PCl3 in Pnma, no. 62 | r2SCAN + spin-orbit coupling | spin-orbit-induced spin splitting in the valence band: 0.00 meV | coefficient α of the SOC-induced valence-band spin splitting: 0.00 eV Å | energy separation of the spin-split conduction bands: 0.00 meV | CB spin-splitting coefficient α: 0.00 eV Å
LiAgPuS3 in P21/m | r2SCAN shifted to the HSE06 gap | refractive index at 589 nm in a direction 16° from the a axis: 2.53 | n (E ∥ b, λ = 589 nm): 2.62 | n (λ = 589 nm, E at 11° to c): 3.07
Hg2(H2S)(SH) in P1, no. 1 | r2SCAN+rVV10 | Hg 5d contribution to N(EF) in states per eV per Hg atom: 0.006 | H 1s contribution to N(EF) in states per eV per H atom: 0.003 | S 3p contribution to N(EF) in states per eV per S atom: 0.051
PbCuNiF6 in P-31c, no. 163 | r2SCAN+U shifted to the HSE06 gap | photon energy hν at the 1 per micron onset of direct absorption: 4.03 eV | calculated offset of the absorption onset above the band gap: 0.01 eV | photon energy hν at the 10 per micron onset of direct absorption: 5.73 eV | direct optical absorption coefficient α at λ = 589 nm: 0.00 per μm | ideal solar cell efficiency η (thickness L = 0.5 μm, direct absorption): 0.0 %
AgNb2O6 in P21/c, no. 14 | r2SCAN | EFG tensor eigenvalue Vzz for Ag: -11.2 ×10²¹ V/m² | EFG asymmetry parameter η at the Ag site: 0.31 | EFG tensor eigenvalue Vzz for Nb: 4.63 ×10²¹ V/m² | EFG asymmetry parameter η at the Nb site: 0.68 | magnitude of e²qQ/h at the Nb site: 35.8 MHz | highest NQR transition frequency for Nb: 5.74 MHz
Gd5Sb3 in P63/mcm, no. 193 | r2SCAN+rVV10 | nearest-neighbour bond length d(Gd–Sb): 3.08 angstrom | minimum Gd–Gd interatomic distance: 3.17 angstrom
Sc3MgCu2 in P4/mmm, no. 123 | r2SCAN | interband imaginary permittivity ε″ at 0.5 eV: 62 | interband imaginary permittivity ε″ at 0.75 eV: 41 | interband imaginary permittivity ε″ at 1 eV: 25 | interband imaginary permittivity ε″ at 1.25 eV: 18 | interband imaginary permittivity ε″ at 1.5 eV: 18 | interband imaginary permittivity ε″ at 2 eV: 11
CsTlRuCl6 in P312, no. 149 | r2SCAN+rVV10 shifted to the HSE06 gap | long-wavelength refractive index: 2.50 | ion-clamped dielectric constant: 6.25 | long-wavelength birefringence: 0.929 | birefringence at 589 nm: 1.826 | photon energy hν at the 1 per micron onset of direct absorption: 1.45 eV | calculated offset of the absorption onset above the band gap: 0.13 eV
SrPd2Zn5 in Immm, no. 71 | r2SCAN | optical dielectric constant (real part, 633 nm): -20 | Im(ε) at 633 nm: 11
Ba2CeAg2S5 in C2/m | r2SCAN+rVV10 | number of electrons in occupied 4d states per Ag atom: 9.8 | VBM-referenced center of mass of the occupied Ag 4d partial DOS: -3.56 eV | number of electrons in occupied 5p states per Ba atom: 6.0 | VBM-referenced center of mass of the occupied Ba 5p partial DOS: -12.43 eV | number of electrons in occupied 5d states per Ce atom: 2.2 | number of electrons in occupied 4f states per Ce atom: 1.0
RbTl(BH4)2 in R-3m | HSE06 | calculated Eg^dir: 5.63 eV | calculated Eg^SOC: 5.20 eV | calculated minimum vertical band gap in the presence of SOC: 5.20 eV
Zn3(HPO4)(SeO3)2·H2O in P-1, no. 2 | r2SCAN | average volume of zinc atoms by Bader partitioning: 9.2 Å3 | average volume of hydrogen atoms by Bader partitioning: 1.7 Å3 | average volume of phosphorus atoms by Bader partitioning: 2.8 Å3 | average volume of selenium atoms by Bader partitioning: 16.7 Å3 | average volume of oxygen atoms by Bader partitioning: 14.7 Å3
CrF3 in R-3, no. 148 | HSE06 | magnitude of the largest Cr magnetic moment within atomic spheres: 2.44 Bohr magnetons [experiment: CrF3 (rhombohedral VF3 type, R-3c): ordered moment = 3 μB (for Cr, neutron diffraction)]
Mg2MnNi3 in P63/mmc, no. 194 | r2SCAN | formation enthalpy: -0.2 eV/atom
Sr3GdCoO6 in R-3c, no. 167 | r2SCAN+U | nearest-neighbour bond length d(Co–O): 2.00 angstrom | nearest-neighbour bond length d(Gd–O): 2.28 angstrom | nearest-neighbour bond length d(Sr–O): 2.58 angstrom
KHg2-type SrAl2 | r2SCAN | modulus of rigidity: 37.1 GPa | Young's modulus: 88.2 GPa | Poisson ratio: 0.19 | ρ_calc: 3.12 g/cm3 | hydrostatic bulk modulus: 47.3 GPa | universal anisotropy factor AU: 0.27 [experiment: density = 3.12 g/cm³ (orthorhombic)]
Sr2BN2F in Pnma, no. 62 | HSE06 | calculated Eg^dir: 3.74 eV | calculated Eg^SOC: 3.74 eV
Ce2Ni7P4 in Pmn21, no. 31 | r2SCAN | average volume of cerium atoms by Bader partitioning: 17.9 Å3 | average volume of nickel atoms by Bader partitioning: 11.4 Å3 | average volume of phosphorus atoms by Bader partitioning: 15.3 Å3
Mn2FeRh in I-4m2, no. 119 | r2SCAN | electronic density of states at the Fermi level N(EF): 0.46 per eV per atom
Sr2CuZn7 in P-4m2, no. 115 | r2SCAN | unscreened Drude plasma frequency ħω_p: 5.48 eV | smallest principal value of unscreened ħω_p: 4.80 eV | first (lowest) plasmon energy: 10.72 eV | LSPR quality factor −ε′/ε″ (λ = 633 nm): 1.1 | percentage of solar radiation absorbed by an opaque slab: 26 % | visible light transmission (VLT) through a 10 nm film: 30 %
Ag5AuZn6 in Immm, no. 71 | r2SCAN | elastic constant C44: 64.4 GPa | elastic constant C55: 12.1 GPa | elastic constant C66: 63.6 GPa
CrFe2Ni6 in Fmmm, no. 69 | r2SCAN | modulus of rigidity: 93.0 GPa | Young's modulus: 240 GPa | Poisson ratio: 0.29 | ρ_calc: 8.63 g/cm3 | hydrostatic bulk modulus: 189 GPa | universal anisotropy factor AU: 1.1
V2CoRh6 in Fmmm, no. 69 | r2SCAN | volume: 13 Å³ per atom
Sc2Zr3NbN6 in C2/m, no. 12 | r2SCAN (remark: metallic, and in good metals electrons carry most of the heat) | Pugh's ratio B/G: 1.52 | speed of sound (longitudinal): 8.58 km s⁻¹ | shear wave velocity: 5.08 km s⁻¹ | average acoustic velocity: 5.62 km s⁻¹ | θ_Debye: 741 K | minimum lattice thermal conductivity: 2.0 W/(m·K)
kesterite-type Cu2ZnGeSe4 | r2SCAN | elastic constant C11: 93.5 GPa | elastic constant C12: 54.6 GPa | elastic constant C13: 55.4 GPa | elastic constant C33: 93.1 GPa | elastic constant C44: 42.0 GPa | elastic constant C66: 42.4 GPa
Sr2Pd2Sb3 in Cmcm | r2SCAN+rVV10 | number of electrons in occupied 4d states per Pd atom: 9.4 | mean energy of the filled palladium 4d states measured from the Fermi level: -2.98 eV | number of electrons in occupied 5s states per Sb atom: 1.7 | mean energy of the filled antimony 5s states measured from the Fermi level: -9.55 eV | number of electrons in occupied 5p states per Sb atom: 3.9 | mean energy of the filled antimony 5p states measured from the Fermi level: -2.89 eV
TlAs3O8 in P-3 | HSE06 | calculated Eg^dir: 4.59 eV | calculated Eg^SOC: 3.55 eV | calculated minimum vertical band gap in the presence of SOC: 4.58 eV
BaPb3Br4F4 in P4mm | r2SCAN shifted to the HSE06 gap + spin-orbit coupling | long-wavelength refractive index: 2.13 | ion-clamped dielectric constant: 4.53 | n(589 nm): 2.22 | long-wavelength birefringence: 0.124 | birefringence at 589 nm: 0.151 | Abbe number Vd: 16
LuNbOs2 in P4/mmm, no. 123 | r2SCAN | density of states at the Fermi level with spin-orbit coupling: 0.18 per eV per atom | cohesive energy per atom with spin-orbit coupling (SOC): 6.92 eV/atom
VZnAl2 in P4/mmm, no. 123 | r2SCAN | unscreened Drude plasma frequency ħω_p: 3.71 eV | first (lowest) plasmon energy: 16.43 eV | percentage of solar radiation absorbed by an opaque slab: 47 % | visible light transmission (VLT) through a 10 nm film: 25 % | average interband contribution to Im(ε) in the 800–2500 nm range: 28
defect chalcopyrite ZnGa2S4 in I-4, no. 82 | GW (G0W0 from r2SCAN) | calculated Eg^dir: 3.99 eV | renormalisation factor Z at the valence-band maximum: 0.78 | Z(CBM): 0.81 | calculated Eg^SOC: 3.96 eV | calculated minimum vertical band gap in the presence of SOC: 3.96 eV
Ba2CrH7 in C2/c, no. 15 | r2SCAN | E(VB) − E(VB−1) in the spin channel of the valence-band maximum: 0.00 eV